DFT results

Within LAK on r2SCAN geometries, a Ga atom (bonded to 5 O; 3.26 Å from the defect) at interstitial H (charge +1; as a hydroxyl; nearest metals Ga at 2.3 Å, Ga at 2.4 Å, Ga at 2.5 Å, Ga at 2.7 Å and Ga at 3.1 Å) in Ga2O3 in the amorphous phase (remark: such values missed their lab check; a learned potential made the glass) is found to have a NQCC C_Q for Ga-71 of -7.1 MHz. Within HSE06 on r2SCAN geometries, a Ga atom (bonded to 4 O; 2.42 Å from the defect) at interstitial H (charge -1; as a hydroxyl; nearest metals Ga at 2.4 Å, In at 2.5 Å, Zn at 2.5 Å, In at 2.8 Å and In at 2.8 Å) in amorphous InGaZnO4 (cooled at 270 K/ps) (remark: such values missed their lab check; a learned potential made the glass; metals trap two of the electrons, and in HSE06 such forms are almost never as stable as charge +1; includes a lasting rearrangement of the glass) is found to have a NQCC C_Q for Ga-71 of 22.0 MHz. A Ga atom (bonded to 4 O at 1.81 to 1.91 Å) in amorphous InGaZnO_x (In/Ga/Zn molar ratio 1/3/2) (quenched sample no. 3, free of defects) was studied in r2SCAN meta-GGA (remark: such values missed their lab check; a learned potential made the glass), where its NQCC C_Q for Ga-71 equals 17.7 MHz and its quadrupolar asymmetry equals 0.23. A Ga atom (bonded to 4 O; 3.33 Å from the defect) at interstitial H (charge -1; as H on metal; nearest metals In at 1.8 Å, Ga at 2.7 Å, In at 2.9 Å, Ga at 3.3 Å and Ga at 3.7 Å) in amorphous InGaZnO_x (In/Ga/Zn molar ratio 2/2/1) was studied in LAK on r2SCAN geometries (remark: such values missed their lab check; a learned potential made the glass; usually not the lowest form at this charge; includes a lasting rearrangement of the glass), where its NQCC C_Q for Ga-71 equals 13.4 MHz.